- AgPdMg4 (space group P4/mmm): r2SCAN width of hyperbolic range 0.00 eV, mean interband ε2 from 800 to 2500 nm 29
- Sn2Ni3Li3 (space group R3m): r2SCAN width of hyperbolic range 0.00 eV, mean interband ε2 from 800 to 2500 nm 41
- Zn4Cu5Ta (space group P4/mmm): r2SCAN width of hyperbolic range 0.00 eV, mean interband ε2 from 800 to 2500 nm 35
- InZr4 (space group Imma): r2SCAN width of hyperbolic range 0.00 eV, mean interband ε2 from 800 to 2500 nm 49
- CeMgPd5P2 (space group P4/mmm): r2SCAN width of hyperbolic range 0.00 eV, mean interband ε2 from 800 to 2500 nm 40
- Hf4NbRh3 (space group Pmmm): r2SCAN width of hyperbolic range 0.00 eV, mean interband ε2 from 800 to 2500 nm 46
- Al3Mg4 (space group P63/m): r2SCAN width of hyperbolic range 0.00 eV, mean interband ε2 from 800 to 2500 nm 80
- Tc5Nb4Ti (space group P4/mmm): r2SCAN width of hyperbolic range 0.00 eV, mean interband ε2 from 800 to 2500 nm 21